DFT results

r2SCAN with HSE06 band edges gives the Rh_Ga defect in CuAu-I Ga0.5Al0.5As (ordered phase of the alloy, optimal growth conditions for incorporation, chemical potentials of -1.3 eV (Rh) and -0.68 eV (Ga) relative to their elemental references) (remark: the defect may not keep this charge in a larger cell; not checked against measurements) a formation energy with Fermi level at valence band top (charge -3) of 7.84 eV.
r2SCAN predicts that Ru replacing Ni at the (110) twin boundary in NiSi with the MnP structure (area per solute atom of 0.68 nm²) (remark: not checked against measurements; the fracture surfaces are metastable) has a Rice-Wang change in the work of separation per solute atom (negative if embrittling) (solute at its most stable site on either fracture surface) of 0.20 eV, a change in the work of separation per area (solute at its most stable site on either fracture surface) of 0.05 J/m² and a free-surface segregation energy from a substitutional site in bulk NiSi (negative if bound) (solute at its most stable site on either fracture surface) of 0.07 eV.
r2SCAN predicts that near-interface oxygen vacancy in a-Al2O3/a-In3GaZn2O8 (z = 4.2 Å into a-Al2O3 (z = 0 at interface 2), bonding neighbors: 3 Al) (remark: one site in one model; one charge is only metastable; the same calculation in HSE06 missed its lab check) has a transition level above valence band of amorphous In3GaZn2O8 (+1/0) of 2.52 eV.
r2SCAN gives an O atom (bonded to 1 In, 1 Ga and 1 Zn; 3.93 Å from the defect) at an O vacancy holding one H (charge -1; as H on metal; the missing O was bonded to 3 In; nearest metals In at 1.9 Å, In at 2.0 Å, In at 2.2 Å, Zn at 3.0 Å and In at 3.1 Å) in InGaZnO4 (amorphous) (remark: such values missed their lab check; a learned potential made the glass; it may ionize in a larger cell; metals trap two of the electrons, and in HSE06 such forms are almost never as stable as charge +1) a quadrupole coupling C_Q of ¹⁷O of 3.82 MHz and a field-gradient asymmetry η of 0.86.
transition-state theory on r2SCAN+rVV10 gives the reaction [C8H10N]* + Hf(NMe2)4 → NMe2* + [C8H10N]Hf(NMe2)3* (Hf(NMe2)4 = tetrakis(dimethylamido)hafnium) at a full inhibitor layer of N,N-dimethylaniline (bound by PhNMe2 → C8H10N* + ½ H2; 1.9 per nm²) on clean Ru(0001) (10 Pa gas pressure, 1.57 nm² cell) (remark: not checked against measurements; a structure isn't fully relaxed; from a constrained structure, not a true saddle; with estimated vibrations) a log10 of the prefactor of the reaction from the adsorbed state in s⁻¹ (250 °C) of 8.6 and a log10 of the rate constant of the reaction from the adsorbed state in s⁻¹ (250 °C) of -28.2.
r2SCAN on r2SCAN+rVV10 geometries predicts that intact adsorbed C2H2 on bare NiAl (110) substrate (adsorbed at a surface density of 1.08 × 10¹⁴ per cm²) has a work function with the adsorbate of 4.46 eV.
ωB97M-V//ωB97X-D3(BJ) gives the gas-phase dissociative ionization e⁻ + SbBr3 → SbBr2 + Br⁺ + 2 e⁻ (remark: not checked against measurements) a thermochemical threshold energy at 0 K of 14.35 eV.
r2SCAN+rVV10 predicts that a gain peak (mostly the O-H stretch of hydrogen-bonded OH bonded to Si; the higher in wavenumber of 2 such) in the infrared difference spectrum (after less before, reacting groups only, field normal to the surface, 20 cm-1 line width) of the step O-H* + O-Hf(C5H5)(NMe2)2* → (O)2Hf(C5H5)(NMe2)* + HNMe2 (earlier: HfCp(NMe2)3 binds at O-H and loses NMe2 as HNMe2) on amorphous SiO2 with 4.1 OH/nm² (1.5 nm² surface cell) (remark: not checked against measurements; one small patch, and a learned potential made the glass; the product may have lower forms) has an infrared intensity gained (per cell, as that of one line of the same height) of 15 km/mol.
transition-state theory on ωB97M(2)//PBE0-D3(BJ) gives the gas-phase reaction Se(iPr)2 → SeH(iPr) + propene (remark: not checked against measurements) a log10 of the high-pressure rate constant in s⁻¹ (200 °C) of -14.0, a log10 of the high-pressure rate constant in s⁻¹ (300 °C) of -9.0 and a log10 of the high-pressure rate constant in s⁻¹ (400 °C) of -5.5.
ωB97M-V//ωB97X-D3(BJ) predicts that the gas-phase dissociative electron attachment e⁻ + InH3(PMe3) → InH2(PMe3)⁻ + H (remark: not checked against measurements) has a thermochemical threshold energy at 0 K of 2.21 eV.
r2SCAN-D4//ωB97X-D3(BJ) predicts that the gas-phase dissociative ionization e⁻ + GeCl2(OiPr) → GeCl2⁺ + OiPr + 2 e⁻ (remark: not checked against measurements) has a thermochemical threshold energy at 0 K of 11.80 eV.
transition-state theory on ωB97M-V//r2SCAN+rVV10 gives the reaction CH3* + H* → CH4(g) (recombinative desorption) at two bonded surface atoms (Ga-CH3 and P-H) on otherwise clean (110)-oriented In0.5Ga0.5P surface (1.36 nm² supercell) (remark: r2SCAN+rVV10 missed its lab check on barriers; a higher saddle may lie on the way; one random arrangement of the alloy) a log10 of the rate constant of crossing the barrier in s⁻¹ (400 °C) of -1.5, a log10 of the rate constant of crossing the barrier in s⁻¹ (550 °C) of 1.2 and a log10 of the rate constant of crossing the barrier in s⁻¹ (700 °C) of 3.0.
HSE06 predicts that V_O with 2 added H near the a-SiO2/a-InGaZnO4 interface (a-SiO2 side of interface 1, d = 5.6 Å) (remark: one site in one model) has a net spin moment (charge state +2) of 0.00 μB.
HSE06-D3(BJ)//r2SCAN+rVV10 with a ωB97M-V cluster correction gives the reaction SiH4(g) → SiH3* + H* (dissociative adsorption; SiH3 goes to the Ge atom and H to the Si atom) at two bonded surface atoms (bare Si and bare Ge) on otherwise hydrogen-terminated Si(110) surface (1.25 nm² supercell) (remark: r2SCAN+rVV10 missed its lab check on barriers) an activation barrier (from the adsorbed state) of 0.59 eV, a transition-state energy (relative to the separated reactants) of 0.18 eV, a reverse barrier of 2.30 eV and an overall barrier (largest rise from any state to a later one) of 0.59 eV.
DD-PBE0 + transition-state theory with r2SCAN prefactors gives V_O in a-Ga-Zn-O (Ga:Zn = 2:1) (N = 168 atoms, sample 4) (remark: a learned potential made the glass; not checked against measurements) a log10 of the defect's diffusivity in cm²/s (at 100 °C, Fermi level at the conduction band minimum, with trapping at charge 0) of -45.1, a log10 of the defect's diffusivity in cm²/s (at 200 °C, Fermi level at the conduction band minimum, with trapping at charge 0) of -35.7, a log10 of the defect's diffusivity in cm²/s (at 300 °C, Fermi level at the conduction band minimum, with trapping at charge 0) of -29.6 and a log10 of the defect's diffusivity in cm²/s (at 400 °C, Fermi level at the conduction band minimum, with trapping at charge 0) of -25.2.
r2SCAN+rVV10 gives an isolated slab with 6 metal-atom layers built from bulk ferroelectric Pca21 Hf0.5Zr0.5O2 in the (101) orientation ([001] polar axis, Hf and Zr on alternating atomic planes, pristine surfaces) (remark: not checked against measurements; includes the effect of the field from its faces' net charge) an excess energy per surface area (mean of both faces, relative to the crystal) of 2.144 J/m² and an energy relative to the bulk monoclinic (P21/c) phase of 859.7 meV per cation.